## Ni<sub>6</sub>Cu<sub>2</sub>N (nickel copper nitride) (Fm-3m, cubic)
DFT (r2SCAN) results
theoretical density: 8.88 g/cm3
ΔE vs. competing phases: 18 meV per atom
cohesion energy: 4.47 eV atom⁻¹
total density of states (TDOS) at E<sub>F</sub>: 0.68 per eV per atom

## ZnAl<sub>6</sub>As<sub>4</sub>Se<sub>4</sub> (F-43m, cubic)
r2SCAN+rVV10 results
theoretical density: 3.99 g/cm3
ΔE vs. competing phases: 26 meV per atom
cohesion energy: 3.90 eV atom⁻¹

## Na<sub>3</sub>As (sodium arsenide) (P6<sub>3</sub>/mmc, hexagonal)
r2SCAN+rVV10 results
theoretical density: 2.45 g/cm3
ΔE vs. competing phases: -240 meV per atom
cohesion energy: 2.16 eV atom⁻¹
experimental value: density = 2.36 g/cm³

## La<sub>2</sub>MnN<sub>3</sub> (lanthanum manganese nitride) (Immm, orthorhombic)
r2SCAN+rVV10 results
theoretical density: 6.87 g/cm3
cohesion energy: 5.73 eV atom⁻¹

## NaNbS<sub>6</sub> (sodium niobium sulfide) (Cmcm, orthorhombic)
DFT (r2SCAN) results
theoretical density: 2.71 g/cm3
ΔE vs. competing phases: 197 meV per atom
cohesion energy: 3.73 eV atom⁻¹

## NaLiS (sodium lithium sulfide) (Pnma, orthorhombic)
DFT (r2SCAN) results
theoretical density: 2.02 g/cm3
ΔE vs. competing phases: -7 meV per atom
cohesion energy: 3.27 eV atom⁻¹

## InAsSe<sub>3</sub> (R-3, rhombohedral)
r2SCAN+rVV10 results
theoretical density: 5.43 g/cm3
ΔE vs. competing phases: 100 meV per atom
cohesion energy: 3.07 eV atom⁻¹

## Mn<sub>5</sub>Ge<sub>2</sub> (manganese germanide) (Ibam, orthorhombic)
DFT (r2SCAN) results
theoretical density: 6.84 g/cm3
ΔE vs. competing phases: -2 meV per atom
cohesion energy: 3.58 eV atom⁻¹
total density of states (TDOS) at E<sub>F</sub>: 0.62 per eV per atom